Within r2SCAN on r2SCAN+rVV10 geometries, a free-standing (011) film of 12 cation layers cut from polar orthorhombic (Pca21) Hf0.5Zr0.5O2 (polar axis c, Hf and Zr in alternate planes, with 1 × (OH⁻ added on the positive face and H⁺ added on the negative face) per 37 Å² cell) (remark: not checked against measurements; sensitive to the arrangement of H) is found to have a ΔE$_{vac}$ (P+ surface minus P− surface) of 1.40 eV.
Ru(C2H5)Cp(CO)2 adsorbed on Ru(10-15) precovered with 8.9 NH per nm² (supercell area of 1.69 nm²) was studied in optB88-vdW//rev-vdW-DF2 (remark: the same calculation in rev-vdW-DF2 missed its lab check on clean surfaces), where its E$_{ad}$ (negative = bound) equals -1.55 eV.